{"compound": "Mg6Ir", "space_group": "Cmcm", "system": "Ir-193 Moessbauer spectrometry", "method": "r2SCAN meta-GGA", "Ir Mössbauer ΔEQ [mm/s]": 0.99, "EFG Vzz (Ir) [×10²¹ V/m²]": 6.01, "iridium electric field gradient (EFG) asymmetry parameter": 0.63}
{"compound": "SrRhIr", "space_group": "Imma", "system": "Ir-193 Moessbauer spectrometry", "method": "r2SCAN meta-GGA", "Ir Mössbauer ΔEQ [mm/s]": -1.93, "EFG Vzz (Ir) [×10²¹ V/m²]": -12.4, "iridium electric field gradient (EFG) asymmetry parameter": 0.20}
{"compound": "La2AuZn3", "space_group": "Fmmm", "system": "Au-197 Moessbauer spectrometry", "method": "r2SCAN meta-GGA", "Au Mössbauer ΔEQ [mm/s]": 4.37, "EFG Vzz (Au) [×10²¹ V/m²]": 41.1, "gold electric field gradient (EFG) asymmetry parameter": 0.12}
{"compound": "Rb2AgAuCl6", "space_group": "I4/mmm", "system": "Au-197 Moessbauer spectrometry", "method": "r2SCAN+rVV10", "Au Mössbauer ΔEQ [mm/s]": -0.61, "EFG Vzz (Au) [×10²¹ V/m²]": -5.80, "gold electric field gradient (EFG) asymmetry parameter": 0.00}
{"compound": "SrIr2Si2", "space_group": "Fddd", "system": "Ir-193 Moessbauer spectrometry", "method": "r2SCAN meta-GGA", "Ir Mössbauer ΔEQ [mm/s]": -1.29, "EFG Vzz (Ir) [×10²¹ V/m²]": -8.10, "iridium electric field gradient (EFG) asymmetry parameter": 0.43}
{"compound": "AuInS2", "space_group": "Ibam", "system": "197Au Mössbauer spectrum", "method": "r2SCAN+rVV10", "Au Mössbauer ΔEQ [mm/s]": -5.32, "EFG Vzz (Au) [×10²¹ V/m²]": -50.1, "gold electric field gradient (EFG) asymmetry parameter": 0.05}
{"compound": "Ta2IrSe6", "space_group": "C2/m", "system": "Ir-193 Moessbauer spectrometry", "method": "r2SCAN+rVV10", "Ir Mössbauer ΔEQ [mm/s]": 1.33, "EFG Vzz (Ir) [×10²¹ V/m²]": 8.36, "iridium electric field gradient (EFG) asymmetry parameter": 0.45}
{"compound": "SrAuZn2Si", "space_group": "Imm2", "system": "Au-197 Moessbauer spectrometry", "method": "r2SCAN meta-GGA", "Au Mössbauer ΔEQ [mm/s]": 1.73, "EFG Vzz (Au) [×10²¹ V/m²]": 14.3, "gold electric field gradient (EFG) asymmetry parameter": 0.96}
{"compound": "Cs4AuSe", "space_group": "I41/amd", "system": "Au-197 Moessbauer spectrometry", "method": "r2SCAN meta-GGA", "Au Mössbauer ΔEQ [mm/s]": 0.72, "EFG Vzz (Au) [×10²¹ V/m²]": 6.83, "gold electric field gradient (EFG) asymmetry parameter": 0.00}
{"compound": "AgAuF2", "space_group": "R-3m", "system": "197Au Mössbauer spectrum", "method": "r2SCAN meta-GGA", "Au Mössbauer ΔEQ [mm/s]": -0.98, "EFG Vzz (Au) [×10²¹ V/m²]": -9.24, "gold electric field gradient (EFG) asymmetry parameter": 0.00}
{"compound": "Mg2IrSn", "space_group": "P63/mmc", "system": "Ir-193 Moessbauer spectrometry", "method": "r2SCAN meta-GGA", "Ir Mössbauer ΔEQ [mm/s]": -0.89, "EFG Vzz (Ir) [×10²¹ V/m²]": -5.75, "iridium electric field gradient (EFG) asymmetry parameter": 0.00}
{"compound": "Zr6IrGa2", "space_group": "P-62m", "system": "Ir-193 Moessbauer spectrometry", "method": "r2SCAN meta-GGA", "Ir Mössbauer ΔEQ [mm/s]": 7.18, "EFG Vzz (Ir) [×10²¹ V/m²]": 46.6, "iridium electric field gradient (EFG) asymmetry parameter": 0.00}